Calculated properties

Crystal  Symmetry  Method  Bulk modulus [GPa]
B4PAs2Sb  Pmm2  PET-OMAD-S (machine-learned potential)  133
CSi3  P-4m2  GFN1-xTB (tight binding)  129
TaNbC2  P4/mmm  AM05  338
magnesium tin nitride  I-42d  MACE-MPA-0 (machine-learned potential)  141